Computed values

[PBEsol on HSE06 geometries] rutile SnO₂, Rh_Sn, charge 0, spin 1/2, about D2h symmetry, nucleus: Sn with 6 O at 2.06 to 2.07 Å, 5.87 Å from the atom with the most spin, mean of 4 alike (remark: the isotropic part lacks core polarization): a_iso(¹¹⁹Sn) = 4.99 MHz, axial component b of the tin-119 hyperfine tensor (A∥ = A_iso + 2b) = -0.05 MHz